Computed values

PBEsol gives the O adatom on the (110) surface of RuAl (space group Pm-3m) ((5 4 -1) vicinal slab (unreconstructed, steps ∥ [1-11], terrace width 10.9 Å), mid-terrace O, one O per 10.3 Å step length, bonds: 2×Al (terrace), 2×Ru (terrace)) (remark: not checked against measurements; on a coarse k-mesh; may be a saddle) an energy above the most favorable binding site at the terrace center of 0.16 eV.